Compound  Symmetry  Case  Theory  Remark  Isotropic ¹¹⁹Sn hyperfine coupling constant A_iso [MHz]  A_dip(¹¹⁹Sn) (A∥ = A_iso + 2A_dip) [MHz]
rutile SnO2  P42/mnm  Ru on Sn's site, charge 0, spin 1, about D2h symmetry, nucleus: Sn with 6 O at 2.05 to 2.10 Å, 3.7 Å from the atom with the most spin, mean of 4 alike  DD-PBE0 on HSE06 geometries  the isotropic part lacks core polarization  -22.0  -2.17